Formula & Space group & System & Method & Remark & Surface energy γ [J m-2] \\
\hline
Ir & - & (001)-oriented surface, film thickness 7.7 Å & MEAM (force field) & - & 2.91 \\
PtZrSi & F-43m, No. 216 & (110)-oriented surface, film thickness 10.7 Å & rev-vdW-DF2 & doubtful: it includes the strain energy of another functional's geometry & 2.24 \\